DFT (r2SCAN) run on PdNa [P63/mmc] (remark: the magnetic order is undecided) finished: largest atom-resolved magnetic moment = 0.22 μ_B, spontaneous magnetization = 0.05 T, spin polarization ratio at the Fermi energy (absolute value) = 70 %, energy advantage of parallel spin alignment over the best alternative arrangement = 0.1 meV per magnetic atom
r2SCAN+rVV10 run on CeAc2O4F2 [P-3m1] finished: net magnetization = 0.00 μB/atom
r2SCAN+rVV10 run on Sn2LiSe3 [Immm] finished: enthalpy of formation = -0.69 eV/atom
DFT (r2SCAN) run on MgNa2Cl4 [Pc], no spin finished: density ρ = 1.77 g/cm³